Calculated properties

| Crystal | Case | Method | Remark | Result |
|---|---|---|---|---|
| isolated Au_ad on Cu(100) (biaxial tension, ε = 3%) | - | RPBE | the same calculation in r2SCAN+rVV10 missed its lab check on metal adatoms | ΔE_ads from the free atom (negative = exothermic) -2.725 eV |
| wet-etch step in which HF and H3O⁺ in water jointly break the Si-Ge bond of the SiGe cluster model SiH3-GeH3 | 3 further explicit waters, etchant at 1 mol/L, its parts already together, direct path with no adduct | PBE0-D3(BJ)/SMD//B3LYP-D4 | this method missed its lab check; ωB97M-V's barriers for Ge and SiGe are far above those from measured etch rates | Gibbs energy of activation at 25 °C taken as the largest increase from the reactants or any preceding minimum 121.5 kJ/mol; log₁₀(k_TST/s⁻¹) per bond (25 °C, [preassociated etchant] = 1 M) -8.5 |
| amorphous Ga-Zn mixed oxide with a molar Ga-to-Zn ratio of 1:1 | Ga atom (with a share of the trapped electrons; neighbours O at 1.83, 1.91 and 1.97 Å; nearest metal Zn at 2.34 Å; 4.07 Å from the defect) at interstitial H (charge -1; as a hydroxyl; nearest metals Zn at 2.2 Å, Zn at 2.3 Å, Zn at 2.4 Å, Zn at 2.5 Å and Zn at 2.8 Å) | r²SCAN ΔSCF | not checked against measurements; a learned potential made the glass; metals trap two of the electrons; includes a lasting rearrangement of the glass; without the cell's charged background, about 0.2 eV higher per unit of positive charge | ΔBE(Ga 2p) relative to the Ga mean in the defect-free film -0.51 eV |
| hydrolysis of the Sn–O bond in the SnO2 cluster model Sn(OH)F2-OSn(OH)3 by H2O in aqueous solution | 3 further explicit waters, in pure water, hydrolysis | r²SCAN-D4/SMD//B3LYP-D4 | this method missed its lab check; the change with temperature is unreliable; the metal has fewer neighbors than in many solids, so may react far more easily than its film; the metal may hold too few waters; ωB97M-V's barriers on metals are below measured ones; forms with a further bridge, which can be much lower, were left out | common logarithm of the transition-state theory (TST) rate per bond per second in pure water at 80 °C 4.9; common logarithm of the transition-state theory (TST) rate per bond per second in pure water at 160 °C 6.4 |